Calculated properties

harmonic transition-state theory on optB88-vdW//rev-vdW-DF2 run on the reaction CH3CH2OH* → CH2CH2OH* + H* on Ir(111) precovered with 3.1 acac per nm², 1.61 nm² cell, acac: acetylacetonate (remark: the same calculation in rev-vdW-DF2 missed its lab check on clean surfaces' barriers; the layer has a lower arrangement that the search missed; the layer rearranges into a higher form than its reference, and a lower one may exist; the search may have missed a lower arrangement of the layer) finished: log10(kf/s⁻¹) at 200 °C = 0.8, log10(kf/s⁻¹) at 300 °C = 2.8, log10(kf/s⁻¹) at 400 °C = 4.2, log10 of the reactive sticking coefficient at 300 °C, neglecting site blocking by the layer = -11.6
RPBE//r²SCAN+rVV10 run on MgF2(110), reaction Mg* + 2 F* + 2 H(Me2amd)(g) → Mg vacancy + Mg(Me2amd)2(g) + 2 HF(g) (Me2amd = N,N'-dimethylacetamidinate) at a top Mg atom (originally bonded to 5 F), 1.58 nm² cell (remark: r2SCAN+rVV10 missed its lab check on which materials etch) finished: overall reaction energy per atom removed = 4.81 eV
r²SCAN ΔSCF on r²SCAN+rVV10 geometries run on bare AlN(10-10), F atom (bonded to Al of the surface; the higher in binding energy of 2 such) of reacted MoF6 (split into F4Mo (on Al and N) and 2 × F (on Al)), coverage 1.08 per nm² (remark: not checked against measurements; other products may be lower) finished: F 1s BE shift (reference: F attached to Mo in MoF6 vapor) = -3.92 eV, initial-state contribution to the fluorine 1s chemical shift from fluorine bonded to molybdenum in MoF6 vapour = -3.69 eV, F 1s BE shift due to final-state effects, referenced to F bound to Mo in MoF6 vapor = -0.23 eV
G0W0@ωB97X-D3(BJ)//ωB97X-D3(BJ) run on gaseous MoCl3(NMe2), name: trichloro(dimethylamido)molybdenum (remark: not checked against measurements) finished: binding energy of occupied level 7 counted down from the HOMO, degenerate levels counted once = 11.9 eV, binding energy of occupied level 8 counted down from the HOMO, degenerate levels counted once = 12.3 eV, binding energy of occupied level 9 counted down from the HOMO, degenerate levels counted once = 12.6 eV, binding energy of occupied level 10 counted down from the HOMO, degenerate levels counted once = 12.9 eV, binding energy of occupied level 11 counted down from the HOMO, degenerate levels counted once = 13.2 eV, binding energy of occupied level 12 counted down from the HOMO, degenerate levels counted once = 13.2 eV
r²SCAN+rVV10 on r²SCAN geometries run on interstitial Sb in organosilicate glass (SiCOH), CH3/Si = 1/3, q = +1, EF = Eg/2 above the VBM, average of the lowest-energy sites of all cells (remark: not checked against measurements; the glass is a bond-switching model) finished: insertion energy relative to bulk Sb = 2.65 eV, solution energy relative to a free Sb atom = -0.14 eV
r²SCAN on HSE06 geometries run on hexagonal La2O3, pair made of a H interstitial defect and a N substitutional on O, charge -1, spin 1/2, on the O site with 6 La at a mean 2.73 Å, about C3v symmetry, nucleus: O with 4 La at 2.33 to 2.42 Å, 3.82 Å from the atom with the most spin, mean of 3 alike (remark: this charge is never the stable one; in a test radical the isotropic part was over 25% off the all-electron value) finished: ¹⁷O isotropic hyperfine coupling constant = -2.03 MHz, anisotropic part b of the ¹⁷O hyperfine interaction (A∥ = a_iso + 2b) = -2.43 MHz
HSE06 ΔSCF on r²SCAN+rVV10 geometries run on ZrO2(-111) (monoclinic, clean surface), Si atom (bonded to 4 O, and to O of the surface) of intact adsorbed Si(OEt)4, coverage = 0.75/nm2 (remark: its lab check passed, but had no case like this) finished: Si 2p3/2 BE (vs. E_vac of the adsorbate-free surface, one-point calibration to experiment) = 108.10 eV
harmonic transition-state theory on r²SCAN+rVV10//rev-vdW-DF2 run on reaction Rh(C2H4)2(acac)* → Rh(CH3C(O)CHC(CH2)O)(C2H4)2* + H* on Rh(211) precovered with 11.2 H per nm², 1.78 nm² cell, acac: acetylacetonate (remark: the same calculation in rev-vdW-DF2 missed its lab check on clean surfaces' barriers; any barrier to entering the layer is left out; the slab's lower magnetic state isn't used; may be too fast, as any rise to the separated fragments isn't counted) finished: log10 of the reactive sticking coefficient at 300 °C, neglecting site blocking by the layer = 0.0
rev-vdW-DF2 run on CN/IrSi(011) (b < a < c setting, Si-terminated) with 15.3 Si/nm² preadsorbed, 1.57 nm² surface supercell (remark: the layer is metastable) finished: net QTAIM charge on the adsorbate = -0.86 e, work function change upon adsorption, ΔΦ = 0.37 eV, wavenumber of the stiffest harmonic adsorbate mode = 2161 cm-1
r2SCAN run on WN (Pm-3m), Ar trapped at a vacancy of W, Ar next to 3 W and 7 N, host N displaced off the lattice sites, including the vacancy's formation, Ar taken from Ar gas, removed W referred to the pure element (remark: not checked against measurements) finished: solution energy E_sol excluding zero-point energy = 7.46 eV, dissolution energy including zero-point vibrational energy = 7.51 eV
rev-vdW-DF2 run on reaction Mo(CH2CHCH2)Cp(CO)2* → Mo(CH2CCH2)Cp(CO)2* + H* on Mo(321) precovered with 10.8 O per nm², 1.67 nm² surface supercell finished: TS C···H distance (bond cleavage) = 1.40 angstrom, abs(ν_imag) at the TS, rigid slab = 690 cm-1, q_ads(TS), net Bader charge = 0.04 e, ΔE_ZPE‡ for the forward reaction = -0.15 eV
ωB97M-V/SMD//B3LYP-D4 run on breaking of the Ge-Si bond in a cluster model of SiGe, Ge(SiH3)(OH)2-SiH3, on reaction with HF in the aqueous phase, 1 extra explicit H2O, 1 M etchant, direct path, no adduct (remark: this method missed its lab check) finished: ΔE_elec of the reactant complex vs. separated reactants = -31.7 kJ/mol, relative electronic energy of the TS (Ge-F formation, Ge-Si cleavage, one H transfer) vs. separated reactants = 154.0 kJ/mol, electronic energy of the product complex relative to the isolated reactants = -63.0 kJ/mol
rev-vdW-DF2 run on α-cristobalite SiO2(101) with 4.9 single silanols per nm², band of the twist of CH2 bonded to C and N (mixed with the wag of CH2 bonded to two C; the higher in wavenumber of 2 such; one mode per cell) at the reacting site after the step O-H* + SiMe3(NC4H8) → O-SiMe2(NC4H8)* + CH4, 1.6 nm² cell (remark: not checked against measurements; the product may have lower forms) finished: infrared band strength per cell for out-of-plane polarisation = 0.0 km/mol
optB88-vdW//rev-vdW-DF2 run on the reaction Ru(acac)2(CO)2* → Ru(CH3C(O)CHC(CH2)O)(acac)(CO)2* + H* on Ru(10-15), acac: acetylacetonate (remark: this method puts whole depositions too far uphill) finished: ΔEr (each adsorbed species calculated separately) = -1.73 eV
DD-PBE0 on HSE06 geometries run on rutile GeO2 (P4_2/mnm), pair made of a N substitutional on O and a N substitutional on O, charge -1, spin 1/2, about C1 symmetry, nucleus: N with 3 Ge at 1.90 to 1.92 Å, part of the defect and with the most spin finished: isotropic part of the nitrogen-14 hyperfine tensor = 32.5 MHz, dipolar hyperfine coupling T of ¹⁴N (A∥ = A_iso + 2T) = 40.4 MHz, quadrupolar coupling constant CQ for nitrogen-14 = 3.51 MHz, ∫(ρ↑ − ρ↓) dV over the atom's Voronoi cell = 0.846 electrons
RPBE ΔSCF on r²SCAN+rVV10 geometries run on adsorbate-free Pd(111), surface Pd atom (bonded to 9 Pd, and to C of the adsorbate; level with the adsorbate-free surface's top heavy atom; Pd-Pd 2.67 to 2.89 Å, Pd-adsorbate C 2.07 Å) beside intact adsorbed Ru(EtCp)2, coverage = 0.95/nm2 (remark: its lab check passed, but had no case like this; partly dissociated, with a bond stretched by over 18%) finished: BE(Pd 3d5/2) relative to the Fermi edge with single-line experimental calibration = 335.73 eV, Pd 3d5/2 relative binding energy (substrate line set to zero) = 0.64 eV
PW6B95-D3(BJ)//ωB97X-D3(BJ) run on reactant complex of the gas-phase protolysis Pt(CH3)Cp(OH)2 + H2O → PtCp(OH)3 + CH4, multiplicity: singlet (remark: not checked against measurements) finished: enthalpy change from the free reactants at 298 K = -44.3 kJ/mol
DD-r²SCAN run on wurtzite GaN, pair made of a Si substitutional on Ga and a Ca substitutional on Ga, total magnetic moment 1 μB for q = +1 and 0 μB for q = 0 (remark: from an extrapolated curve; such values missed their lab check) finished: E(q = +1, Req of q = 0) − E(q = +1, Req of q = +1) = 0.58 eV, mean number of phonons emitted (Huang–Rhys factor) on relaxing in charge state +1 from the charge 0 geometry = 15
TASK on r²SCAN geometries run on α-Ga2O3 (R-3c) doped with Nb on 6.25% of the Ga sites (2.6×10²¹ cm⁻³), periodically repeated neutral dopants, lattice constants fixed at the undoped r2SCAN values, no SOC (remark: not checked against measurements) finished: niobium character of the conduction band edge = 0.9 %, minority-spin CBM minus majority-spin CBM = 0.071 eV
DD-PBE0 on HSE06 geometries run on monoclinic HfO2 (P21/c), Y on Hf's site next to Zr on Hf's site, charge 0, spin 1/2, about C1 symmetry, nucleus: O with 3 Hf at 2.04 to 2.16 Å, 2.74 Å from the atom with the most spin finished: ¹⁷O isotropic hyperfine coupling constant = -10.5 MHz, anisotropic part b of the ¹⁷O hyperfine interaction (A∥ = a_iso + 2b) = -11.6 MHz, ¹⁷O NQCC = -1.41 MHz, ∫(ρ↑ − ρ↓) dV over the atom's Voronoi cell = 0.067 electrons
HSE06 run on bixbyite In2O3 (Ia-3), Mg on In's site next to Mg on In's site, in its lowest form at each charge (remark: the pair may not be bound; its two charges lie on unlike sites or axes; not checked against measurements) finished: (0/-2) charge transition level above the VBM at -1.5% hydrostatic volume change = 1.669 eV, (0/-2) charge transition level above the VBM at +1.5% hydrostatic volume change = 1.650 eV, Ev-referenced 0/-2 charge-state transition energy at -2% biaxial strain in the (001) plane, most favourable orientation = 1.720 eV, Ev-referenced 0/-2 charge-state transition energy at +2% biaxial strain in the (001) plane, most favourable orientation = 1.657 eV, defect level E(0/-2) − Ev in the most stable orientation, uniaxially stressed along [110] to -1% strain = 1.683 eV, defect level E(0/-2) − Ev in the most stable orientation, uniaxially stressed along [110] to +1% strain = 1.661 eV
r2SCAN run on amorphous In-Zn oxide (In:Zn = 1:2), O atom (bonded to 4 Zn; 2.64 Å from the defect) at an O vacancy with one H 2.5 Å away (charge -1; as H on metal; the missing O was bonded to 1 In and 3 Zn; the metals nearest to the vacant site are In at 1.6 Å, Zn at 1.8 Å, Zn at 1.8 Å, Zn at 2.1 Å and In at 3.4 Å) (remark: not checked against measurements; a learned potential made the glass; it may ionize in a larger cell; metals trap two of the electrons, and in HSE06 such forms are almost never as stable as charge +1; without the cell's charged background, about 0.2 eV higher per unit of positive charge; with the core hole its sign may differ) finished: O 1s binding energy shift in the initial-state approximation, relative to the O mean in the pristine film = 0.19 eV, initial-state chemical shift of the O 1s XPS binding energy from the same atom's defect-free value = -0.29 eV
RPBE on r²SCAN geometries run on TiB2 (P6/mmm), Mn substitutional on B finished: local magnetic moment on Mn = 1.66 Bohr magnetons
r²SCAN+rVV10 run on a 5-atom Co cluster on bare IrO2(110), lowest form found, unreacted with the surface (remark: this method missed its lab check; may include a change of the surface itself; the thin slab distorts) finished: energy gain per atom on clustering of isolated adatoms (positive if clustering is favourable) = 0.44 eV, detachment energy of one atom to an isolated adatom = 0.34 eV, Eb = (E_slab + n E_atom − E_cluster/slab)/n = 4.47 eV
PBEsol on HSE06 geometries run on beta-Ga2O3, pair made of a Li substitutional on Ga and a Fe substitutional on Ga, charge +1, spin 3, on the Ga site with 4 O at a mean 1.84 Å and the Ga site with 6 O at a mean 2.00 Å, about C1 symmetry, nucleus: Ga with 4 O at 1.82 to 1.90 Å, 5.42 Å from the atom with the most spin (remark: not a gapped ground state in this method; the sign means little, as η is near 1) finished: ⁶⁹Ga quadrupolar coupling constant CQ = 18.4 MHz
DD-PBE0 on HSE06 geometries run on HfSiO4 (I4_1/amd), Ti substitutional on Hf, charge -2, spin 1, about Cs symmetry, nucleus: Ti with 8 O at 2.12 to 2.71 Å, part of the defect and with the most spin (remark: transition-metal guests' couplings missed their lab check; much of the isotropic part may be the PAW potential's error; the orbital term is left out, and may be large) finished: A_iso(⁴⁷Ti) = 44.8 MHz
RPBE//r²SCAN+rVV10 run on (001) facet of SnF4, reaction Sn(C2H5)2* + 2 F* → Sn vacancy + SnF2(C2H5)2(g) at a top Sn atom (originally bonded to 6 F), surface unit cell of 1.65 nm² (remark: not checked against measurements; a state may be metastable) finished: energy change on desorption of the etch product = 0.01 eV
HSE06 on r²SCAN geometries run on amorphous Ga-Zn oxide (Ga:Zn = 1:5), O atom (bonded to 4 Zn; 3.57 Å from the defect) at interstitial H (charge -1; as a hydroxyl; nearest metals Zn at 2.4 Å, Ga at 2.4 Å, Zn at 2.5 Å, Zn at 2.7 Å and Zn at 2.7 Å) (remark: such values missed their lab check; a learned potential made the glass; metals trap two of the electrons, and in HSE06 such forms are almost never as stable as charge +1; includes a lasting rearrangement of the glass; the sign means little, as η is near 1) finished: ¹⁷O C_Q = -1.28 MHz
ωB97M-V/SMD//B3LYP-D4 run on Si–N bond cleavage in the silicon nitride cluster model Si(NHSiH3)2(NH2)-NH2 by HF with HCl in aqueous solution, 3 additional explicit water molecules, 1 M preassociated etchant, associative pathway (remark: this method missed its lab check; ωB97M-V's Si-N barriers are far below those from measured etch rates) finished: Gibbs free energy of activation ΔG‡ at 25 °C for the greatest climb from the reactants or any previously reached minimum = 53.7 kJ/mol, common logarithm of the transition-state theory (TST) rate per bond per second with 1 molar pre-associated etchant at 25 °C = 3.4
r²SCAN+rVV10 run on F on As's site in free-standing monolayer arsenene (buckled honeycomb) finished: stable charge state at midgap Fermi level = 0.00 e
RPBE ΔSCF on r²SCAN+rVV10 geometries run on bare Ta(110), surface Ta atom (bonded to 10 Ta, and to 2 Cl of the adsorbate; 0.1 Å above the adsorbate-free surface's top heavy atom) beside reacted Si2Cl6 (split into ClSi (on Ta), 5 × Cl (on Ta) and Si (on Ta)), coverage 0.81 per nm² (remark: its lab check passed, but had no case like this; other products may be lower) finished: BE(Ta 4f7/2) relative to the Fermi edge with single-line experimental calibration = 22.16 eV, Ta 4f7/2 relative binding energy (substrate line set to zero) = 0.59 eV
HSE06 run on β-Si3N4 (P63/m), Tc on Si's site, net spin 3 μB at charge -4 and 2 μB at charge -5 (remark: one charge is never the lowest (negative U); an unsure charge correction) finished: total mass-weighted distortion ΔQ (-4/-5) = 1.40 amu^½ Å, ΔR_max between charge states -4 and -5 = 0.12 angstrom